Formula, Space group, Case, Functional, Remark, Result
monoclinic VHg, "P21/m, no. 11", -, WC, -, mean magnitude of the group velocity on the Fermi surface 2.780 10⁵ m/s
trigonal KMnBiCl6, "P312, no. 149", ferromagnetic (10-11) sheets with alternating magnetization, hybrid DFT (HSE06), -, highest spin magnetic moment among all atomic sites 4.577 μ_B
monoclinic KRuO3, "P21/m, no. 11", -, DFT-LDA, doubtful, volume per atom 13.4 Å³/atom
AlGa, R-3m, -1% biaxial strain in the (0001) plane, DFT (r2SCAN), "doubtful: the k-mesh, or the interpolation on it, may be too coarse; without LO-TO splitting", highest phonon wavenumber at q = 0 (without LO–TO splitting) 273 1/cm
hexagonal MgSc2HfO6, "P-6m2, no. 187", -, DFT (r2SCAN), -, harmonic average of the effective mass of holes over crystal directions 1.255 m0
Sr3Sb2P, P-62m, -, DFT (r2SCAN), -, calculated band-gap energy 0.24 eV
rhombohedral Pb4SnS5, "R-3m, no. 166", -, vdW-DF2, doubtful: it includes the strain energy of another functional's geometry, formation energy per atom -0.74 eV/atom
orthorhombic Ga2BN3, "Imm2, no. 44", -, GW (G0W0@HSE06), -, calculated lowest direct band-gap energy E_dir 4.623 eV
orthorhombic Ga5PAs4, "Imm2, no. 44", (001) in-plane biaxial strain of +1.5%, DFT (r2SCAN), -, volume per atom 22.6 Å³/atom
orthorhombic NbNi2Al8, "Immm, no. 71", -, hybrid DFT (HSE06), -, calculated band-gap energy 0.00 eV
rhombohedral Fe6C3N2, "R-3m, no. 166", same cell size and shape as Al6C3N2, DFT (r2SCAN), -, net magnetic moment μ 1.41 Bohr magnetons per atom
Fe2TeSeS2, Pm, +2% biaxial strain in the (100) plane, DFT (r2SCAN), -, total energy per atom referenced to zero strain 10.21 meV atom⁻¹; avg. in-plane stress (+ = tension) 5.020 GPa
trigonal TiMoTaO6, "P-31c, no. 163", uniaxial strain ε = -3% along [11-20], SevenNet-0 (machine-learned potential), -, "total energy per atom referenced to zero strain 6.106 meV atom⁻¹; σ (uniaxial, tension positive) -5.617 GPa"
tetragonal Cs2KWBrCl5, "I4mm, no. 107", -, SevenNet-l3i5 (machine-learned potential), -, bulk modulus 15 GPa
orthorhombic Ru2PdNi3GeSi2, "Ama2, no. 40", at 6 gigapascals, DFT (r2SCAN), -, N(E) within ~0.4 eV of E_F 0.550 states/eV per atom
orthorhombic Ba2Mg6Si2Ge, "Imm2, no. 44", -, DFT-LDA, doubtful: it includes the strain energy of another functional's geometry, formation energy per atom -0.32 eV/atom